Computed values

interstitial O in amorphous InGaZnO4 (cooled at 3 K/ps), at a site where it rests at charge 0 as a peroxide ion, with O bonded to Ga at 1.89 Å, Zn at 2.01 Å, Ga at 2.27 Å, and O bonded to Ga at 1.96 Å, Zn at 2.26 Å
functional: HISS
remark: a learned potential made the glass; not checked against measurements, and a related check on crystals missed; a single hole may be bound too weakly; one site in one model
(0/−) CTL below the CBM: 1.66 eV
(−/2−) CTL below the CBM: 1.41 eV
(0/−) CTL above the VBM: 1.83 eV
(−/2−) CTL above the VBM: 2.09 eV